Simulation summary

InAuI2 (C2/m) (+0.5% uniaxial strain along [100]) was studied in r2SCAN meta-GGA, where its volume equals 40.3 Å³/atom.
Within PET-OMAD-S+D3(BJ) (machine-learned potential), ZrSeHI (Cm) is found to have a volume of 18.9 Å³/atom.
Within DFT-LDA, YNiHgSi2 (I-4m2, no. 119) is found to have a volume of 16.4 Å³/atom.
Al7P3AsSb3 (R3m, no. 160) was studied in r2SCAN meta-GGA, where its volume equals 24.5 Å³/atom.
Within PET-MAD-S 1.6 (machine-learned potential), CaInAlCl4F2 (C2, no. 5) is found to have a volume of 24.6 Å³/atom.
Within MS1, MgGa2Te2Se2 (C2, no. 5) is found to have a volume of 29.5 Å³/atom.
Ca2ZnAuN (P4/mmm) was studied in DFT-LDA, where its volume equals 17.8 Å³/atom.
Au2GeS3 (Cc, no. 9) was studied in DFT (PBEsol), where its volume equals 21.6 Å³/atom.
Ca3ZnAg2 (P4/mmm) was studied in DFT-LDA, where its volume equals 22.7 Å³/atom.
Zr3PdCu2Al3 (P-62m, no. 189) was studied in DFT-LDA, where its volume equals 16.1 Å³/atom.
Ti2PdNiZn2In2 (P-4m2, no. 115) was studied in AM05, where its volume equals 15.4 Å³/atom.
Within PET-MAD-S 1.6 (machine-learned potential), Sc2InN3 (Immm, no. 71) (+1.6% equibiaxial strain in (010)) is found to have a volume of 12.0 Å³/atom.